DFT results

SOGGA run on K2S2O5 in P2_1/m finished: min. optical phonon freq. at Γ (imag. as negative) = 54.69 cm⁻¹
PBEsol run on Ag8SF6 in R-3 finished: min. optical phonon freq. at Γ (imag. as negative) = 29.46 cm⁻¹
HSE06 run on ZrTaSi in I4/mmm finished: min. optical phonon freq. at Γ (imag. as negative) = 139.6 cm⁻¹
MACE-MPA-0 (machine-learned potential) run on WMoRhRu in Pmmm finished: min. optical phonon freq. at Γ (imag. as negative) = 101.9 cm⁻¹